{"formula": "a Ge dangling bond (backed by three Si) near the interface of SiO2 on relaxed Si0.75Ge0.25(001)", "case": "0.6 Å into the Si0.75Ge0.25 from interface 2, Fermi level at the VBM of Si0.75Ge0.25, against H2 molecules", "xc": "DFT (r2SCAN)", "remark": "one site in one model; not checked against measurements", "formation energy of the defect in charge state +1 relative to the same site passivated by hydrogen [eV]": 1.27, "formation energy of the defect in charge state 0 relative to the same site passivated by hydrogen [eV]": 0.83, "formation energy of the defect in charge state -1 relative to the same site passivated by hydrogen [eV]": 1.29}